{"compound": "trigonal HfPtS3Te", "space_group": "P3m1, trigonal", "system": "uniaxial strain ∥ [0001]: +3%", "method": "TPSS", "strong-absorption edge at α = 10 × 10⁴ cm⁻¹ [eV]": 1.335, "R(589 nm) [%]": 36.62, "RI at 589 nm": 3.507, "absorption index k at 589 nm": 1.348, "RI at 193 nm": 1.920, "absorption index k at 193 nm": 2.047}
{"compound": "trigonal PbHgSSe", "space_group": "P3m1, trigonal", "method": "DFT-LDA", "V/N [Å³/atom]": 29.9}
{"compound": "monoclinic C13H10N4Te5", "space_group": "C2, monoclinic", "method": "r2SCAN+D3(BJ)", "mean first-shell distance at the Te site [Å]": 2.083}
{"compound": "rhombohedral Ta2Nb2VC5", "space_group": "R3m, rhombohedral", "system": "under biaxial strain of +0.75% in the (0001) plane", "method": "DFT (r2SCAN)", "remark": "doubtful", "ΔE vs. the undeformed cell [meV per atom]": 2.034}
{"compound": "VMnFeGa", "space_group": "P-43m", "method": "DFT (PBEsol)", "bulk modulus [GPa]": 233}
{"compound": "orthorhombic CrRuP", "space_group": "Pnma, orthorhombic", "system": "pressure: 7.5 GPa", "method": "r2SCANh", "calculated band-gap energy [eV]": 0.47}
{"compound": "MnRu2PdCo2", "space_group": "P4mm", "method": "hybrid DFT (HSE06)", "remark": "not the ground state", "magnetic moment [Bohr magnetons per atom]": 1.92}
{"compound": "rhombohedral Sc2SeTe2", "space_group": "R3m, rhombohedral", "method": "rev-vdW-DF2", "remark": "doubtful: the gap is so narrow that the bands may be inverted", "effective mass of electrons [m_0]": 0.48}
{"compound": "ZrTe2", "space_group": "P63mc", "system": "+1.2% uniaxial strain along [11-20]", "method": "r2SCAN+D3(BJ)", "lattice parameter c [Å]": 13.69, "density [g cm⁻³]": 6.048, "nearest-neighbor distance averaged over all atoms [Å]": 2.900, "⟨ε_⊥⟩ [%]": -0.265, "observed": "unstrained ZrTe2 (P-3m1): density = 6.38 g/cm³"}
{"compound": "cubic CrRh3", "space_group": "Pm-3m, cubic", "system": "parallel magnetic moments", "method": "DFT (r2SCAN)", "calculated band-gap energy [eV]": 0.00}
{"compound": "orthorhombic ZrTiTa2V4Ge4", "space_group": "Pmm2, orthorhombic", "method": "DFT (r2SCAN)", "cell length a [Å]": 3.664, "b [Å]": 7.108, "lattice parameter c [Å]": 7.143, "density [g cm⁻³]": 8.885, "nearest-neighbor distance averaged over all atoms [Å]": 2.584}
{"compound": "orthorhombic POCl3", "space_group": "Pmn2_1, orthorhombic", "method": "r2SCAN+D3(BJ)", "remark": "doubtful: two programs disagree under rev-vdW-DF2", "V/N [Å³/atom]": 27.6}
{"compound": "rhombohedral Al3Se4", "space_group": "R-3m, rhombohedral", "method": "r2SCAN+D3(BJ)", "E_f [eV atom⁻¹]": -0.83}
{"compound": "Sr2CoNbO6", "space_group": "Fm-3m", "method": "vdW-DF3-opt2", "remark": "doubtful", "effective mass of electrons [m_0]": 0.51}
{"compound": "triclinic C6Cl8O4", "space_group": "P-1, triclinic", "method": "SevenNet-0+D3(BJ) (machine-learned potential)", "remark": "doubtful: it relaxed to a cell whose proportions differ from the given one's by over 8%", "V/N [Å³/atom]": 20.1}
{"compound": "tetragonal Hf2ZrSiO8", "space_group": "P-42m, tetragonal", "system": "keeping the Hf2ZrTiO8 lattice", "method": "LAK", "remark": "doubtful", "hole effective mass (harmonic mean over directions) [m_0]": 3.353}
{"compound": "cubic MoMnIrGe", "space_group": "F-43m, cubic", "system": "uniaxial strain ∥ [001]: -2%", "method": "DFT (r2SCAN)", "remark": "doubtful", "DOS within ~0.2 eV of E_F [states/eV per atom]": 0.312, "mean Fermi velocity ⟨v_F⟩ [10⁵ m/s]": 3.216, "spin polarization P close to the Fermi level [%]": 79.51, "maximum spin magnetic moment on a single atom [Bohr magnetons]": 3.243, "orbital moment of the most magnetic element [Bohr magnetons]": 0.050, "ΔE vs. the undeformed cell [meV per atom]": 3.880}
{"compound": "cubic V2CrFe", "space_group": "Fm-3m, cubic", "system": "+1.5% [110]/[001] shear strain", "method": "PET-OMAD-S (machine-learned potential)", "ΔE vs. the undeformed cell [meV per atom]": 0.616, "tangential stress [GPa]": 1.133}
{"compound": "tetragonal Ni4Cu3Zn", "space_group": "I4/mmm, tetragonal", "method": "DFT (PBEsol)", "E_f [eV atom⁻¹]": -0.03}
{"compound": "trigonal In5AlN4Sb2", "space_group": "P3m1, trigonal", "method": "PET-OMAD-S (machine-learned potential)", "remark": "without LO-TO splitting", "ω_max(Γ) [1/cm]": 734}
{"compound": "trigonal HfTaNb", "space_group": "P3m1, trigonal", "method": "MACE-MPA-0 (machine-learned potential)", "V/N [Å³/atom]": 19.5}
{"compound": "tetragonal In3Ga2P4As", "space_group": "I-4m2, tetragonal", "method": "DFT (PBEsol)", "hole effective mass (harmonic mean over directions) [m_0]": 0.115}
{"compound": "triclinic V3Se4", "space_group": "P-1, triclinic", "system": "uniaxial strain ∥ [100]: +2.25%", "method": "MACE-MPA-0 (machine-learned potential)", "ΔE vs. the undeformed cell [meV per atom]": 3.146, "stress along the uniaxial loading direction (positive for tension) [GPa]": 2.353}
{"compound": "infinite-layer LaNiO2", "system": "+2.4% strain along [001], no Poisson relaxation", "method": "HISS", "DOS within ~0.2 eV of E_F [states/eV per atom]": 0.046, "spin polarization P close to the Fermi level [%]": 73.35, "maximum spin magnetic moment on a single atom [Bohr magnetons]": 1.005, "ΔE vs. the undeformed cell [meV per atom]": 6.416, "stress along the uniaxial loading direction (positive for tension) [GPa]": 6.398}